First-principles data

According to r2SCAN meta-GGA, Ga$_2$AgCuY$_2$ in P3m1 has an electron occupation of the 4d subshell per yttrium atom of 2.1, an Y 4d-band center vs. E$_F$ (occupied states) of -2.32 eV, an electron occupation of the 3d subshell per copper atom of 9.7, a Cu 3d-band center vs. E$_F$ (occupied states) of -3.16 eV, an electron occupation of the 4d subshell per silver atom of 9.7 and an Ag 4d-band center vs. E$_F$ (occupied states) of -5.44 eV. At the r2SCAN meta-GGA level, WNb$_2$Zr in P4/mmm shows an electron occupation of the 4d subshell per zirconium atom of 3.1, a Zr 4d-band center vs. E$_F$ (occupied states) of -1.44 eV, an electron occupation of the 4d subshell per niobium atom of 4.3, a Nb 4d-band center vs. E$_F$ (occupied states) of -1.86 eV, an electron occupation of the 5d subshell per tungsten atom of 5.0 and a W 5d-band center vs. E$_F$ (occupied states) of -2.07 eV. At the r2SCAN meta-GGA level, Ag$_3$Ru$_2$La$_4$ in C2/c shows an electron occupation of the 5d subshell per lanthanum atom of 2.1, a La 5d-band center vs. E$_F$ (occupied states) of -2.04 eV, an electron occupation of the 4f subshell per lanthanum atom of 0.2, a La 4f-band center vs. E$_F$ (occupied states) of -1.86 eV, an electron occupation of the 4d subshell per ruthenium atom of 7.4 and a Ru 4d-band center vs. E$_F$ (occupied states) of -2.28 eV. According to r2SCAN+U, U$_3$CeO$_8$ in Cmmm has an electron occupation of the 5d subshell per cerium atom of 1.2, a Ce 5d-band center vs. E$_F$ (occupied states) of -5.18 eV, an electron occupation of the 4f subshell per cerium atom of 1.1, a Ce 4f-band center vs. E$_F$ (occupied states) of -0.85 eV, an electron occupation of the 6d subshell per uranium atom of 1.4 and a U 6d-band center vs. E$_F$ (occupied states) of -5.60 eV. According to r2SCAN meta-GGA, Ca4Cu3Ag in Pmm2 has an electron occupation of the 3d subshell per copper atom of 9.9, a Cu 3d-band center vs. E$_F$ (occupied states) of -2.97 eV, an electron occupation of the 4d subshell per silver atom of 9.9 and an Ag 4d-band center vs. E$_F$ (occupied states) of -5.40 eV. According to r2SCAN+rVV10, YNa$_3$I$_6$ in C2 has an electron occupation of the 4d subshell per yttrium atom of 1.7, an electron occupation of the 5p subshell per iodine atom of 5.5 and an I 5p-band center vs. VBM (occupied states) of -1.14 eV. At the r2SCAN meta-GGA level, NaSn$_2$As$_3$O$_{12}$ in R$\bar{3}$c shows an electron occupation of the 4p subshell per arsenic atom of 1.2, an As 4p-band center vs. VBM (occupied states) of -4.69 eV, an electron occupation of the 2p subshell per oxygen atom of 5.0 and an O 2p-band center vs. VBM (occupied states) of -2.32 eV. According to r2SCAN meta-GGA, Ir$_2$RuMn in I4/mmm has an electron occupation of the 3d subshell per manganese atom of 5.6, a Mn 3d-band center vs. E$_F$ (occupied states) of -3.06 eV, an electron occupation of the 4d subshell per ruthenium atom of 7.2, a Ru 4d-band center vs. E$_F$ (occupied states) of -3.20 eV, an electron occupation of the 5d subshell per iridium atom of 7.9 and an Ir 5d-band center vs. E$_F$ (occupied states) of -3.61 eV.